Calculated properties

| formula | symmetry | system | functional | remark | result |
|---|---|---|---|---|---|
| VFe3Si2 (vanadium iron silicide) | P-3m1 | (10-14) slab | DFT (r2SCAN) | - | γ_surf 2.12 J m⁻² |
| Cu2HgSiSeS3(001) surface | Cm | - | DFT (r2SCAN) | - | γ_surf 0.34 J m⁻² |
| Tl2BaTe2 (thallium barium telluride) | R-3m | (0001) slab | DFT (r2SCAN) | - | γ_surf 0.11 J m⁻² |
| Dy3Co2Si3 (dysprosium cobalt silicide) | Cmcm | - | DFT (r2SCAN) | 4f moments left out | maximum magnetic moment on an individual atom 1.15 Bohr magnetons; saturation magnetic polarisation Js 0.00 T; magnitude of the spin polarisation P at the Fermi energy 0.00 %; E(lowest non-FM order) − E(FM) -6 meV per magnetic atom |
| PbMg2F6 (lead magnesium fluoride) | P4/mmm | - | AFQMC on cohesion (against r²SCAN) | - | auxiliary-field quantum Monte Carlo correction to the cohesive energy -0.02 eV/atom |
| Sn5Te6 (tin telluride) | R-3m | - | r²SCAN+rVV10 | - | atomic volume 31.8 Å^3/atom |
| OsAsP | P2/m | - | hybrid DFT (HSE06) | - | calculated smallest direct gap 1.60 eV; calculated band gap including spin-orbit coupling 1.22 eV |
| V9O22 (vanadium oxide) | P2_1/m | - | DFT (r2SCAN) | - | rigidity modulus 41 GPa; Young modulus 104 GPa |